Compound  Case  Method  Remark  Quadrupole coupling C_Q of ¹⁷O [MHz]  Field-gradient asymmetry η
low-density a-InGaZnO4 model with ρ = 5.24 g·cm⁻³  O atom (bonded to 1 In, 1 Ga and 1 Zn; 3.86 Å from the defect) at interstitial H (charge +1; as a hydroxyl; nearest metals Ga at 2.5 Å, Ga at 2.6 Å, Zn at 2.6 Å, In at 2.7 Å and Ga at 2.9 Å)  DFT-r2SCAN  such values missed their lab check; a learned potential made the glass  3.96  0.77